Computed values

According to r2SCAN meta-GGA, Bi-for-W substitution in amorphous WSi2 (mean value over the sites sampled) (remark: not checked against measurements; a learned potential made the glass; some hops don't start from their lowest state; other atoms move most in some hops; some hops end in hardly any well; sites were chosen for an easy hop of the host's atom) has a vacancy exchange barrier with a neighboring W vacancy of 0.74 eV. According to PBEsol on r2SCAN geometries, Sb-for-W substitution in amorphous W36Si14N50 (mean value over the sites sampled) (remark: not checked against measurements; a learned potential made the glass; the glass settled further at some sites; other atoms move most in some hops; sites were chosen for an easy hop of the host's atom) has a vacancy exchange barrier with a neighboring W vacancy of 1.40 eV. At the PBEsol on r2SCAN geometries level, P on W's site in amorphous W64B20N16 (mean over sites) (remark: not checked against measurements; a learned potential made the glass; some hops don't start from their lowest state; sites were chosen for an easy hop of the host's atom) shows a vacancy exchange barrier with a neighboring W vacancy of 0.36 eV. At the RPBE on r2SCAN geometries level, Zn-for-W substitution in amorphous W39Si23N38 (mean value over the sites sampled) (remark: not checked against measurements; a learned potential made the glass; some hops don't start from their lowest state; sites were chosen for an easy hop of the host's atom) shows a vacancy exchange barrier with a neighboring W vacancy of 0.49 eV.